DFT results

fluorine incorporated in place of oxygen in an amorphous oxide of In, Ga and Zn in the atomic ratio 1:2:1, on O site, pre-defect bond distances to Ga/In/Zn = 1.83/2.06/2.19 Å; HSE06 (remark: a learned potential made the glass; not checked against measurements; one site in one model; may include the glass's own relaxation; includes a lasting rearrangement of the glass); transition level below conduction band (+1/-1) -0.68 eV
nitrogen incorporated in place of oxygen in an amorphous oxide of In, Ga and Zn in the atomic ratio 5:1:3, O site with Zn–O = 2.10 Å and In–O = 2.10, 2.12, 2.33 Å before defect formation; HISS (remark: a learned potential made the glass; not checked against measurements, and a related check on crystals missed; a single hole may be bound too weakly; one site in one model); transition level below conduction band (+1/0) 1.54 eV; transition level below conduction band (0/-1) 1.30 eV; transition level above valence band (+1/0) 1.63 eV; transition level above valence band (0/-1) 1.86 eV